{"formula": "CsOH", "sg": "Cmc2₁, orthorhombic", "lab value": "CsOH (Cmcm): formation enthalpy -97.2 kcal/mol, or -1.41 eV/atom (298 K)", "xc": "r2SCAN+rVV10", "heat of formation [eV per atom]": -1.5}
{"formula": "Sr₃Al₂O₆", "sg": "I4/mmm, tetragonal", "xc": "DFT (r2SCAN)", "calculated Kane energy parameter of the lowest vertical band-to-band transition [eV]": 0.00}
{"formula": "Cs₂NaTaO₄", "sg": "P2₁/m, monoclinic", "xc": "hybrid DFT (HSE06)", "calculated direct band gap [eV]": 5.69, "calculated band gap in the presence of spin-orbit coupling [eV]": 5.66}
{"formula": "NaLi₂", "sg": "Fd-3m, cubic", "xc": "isotropic Eliashberg theory in PBEsol", "superconducting critical temperature T_c from the isotropic Eliashberg equations [K]": 0.0}